Calculated properties

formula  symmetry  theory  remark  E_mix (ref. TiN and CrN, both Fm-3m) [meV per atom]
TiCr3N4  Pm-3m  r2SCAN meta-GGA  not the ground state; doubtful: the cell and its end members may not have kept one structure  -39.86